tetragonal Co8LuYb3 in P-4m2 / HISS / electronic density of states near the Fermi level (within about 0.4 eV) 0.342 states/eV per atom / spin polarisation near the Fermi level -45.80 % / max. atomic spin moment m_s 1.778 Bohr magnetons
rhombohedral Zr2Ta3TiN6 in R32 / HSE03 / electronic density of states near the Fermi level (within about 0.4 eV) 0.332 states/eV per atom
CoSi2 in I4/mcm / DFT (PBEsol) / electronic density of states near the Fermi level (within about 0.4 eV) 0.356 states/eV per atom / highest Γ-point phonon frequency of the simulation cell 435.0 cm⁻¹
La5YAu4Cd2 in I4mm / r2SCAN meta-GGA / electronic density of states near the Fermi level (within about 0.4 eV) 0.858 states/eV per atom